Calculated properties

r2SCAN+rVV10 run on methyl-terminated OSG (SiCOH) with Me/Si ≈ 0.67 (Si27C18O45H54 cell), reaction Si-CH3 + HBr → Si-Br + CH4 of one molecule with one Si-CH3 bond, one typical bond, r = 1.84 Å, θ(Si–C–X) = 110°/112°/112°, nearest neighbors of attacked Si: 3 O and 1 C, of leaving C: 3 H and 1 Si (remark: this method missed its lab check on reaction energies; the glass is a bond-switching model) finished: Δ_rG at 25 °C and gas partial pressures of 1 bar each, with the by-product released as a gas = -0.87 eV, Δ_rG at 400 °C and gas partial pressures of 1 bar each, with the by-product released as a gas = -0.82 eV, Δ_rG at 900 °C and gas partial pressures of 1 bar each, with the by-product released as a gas = -0.72 eV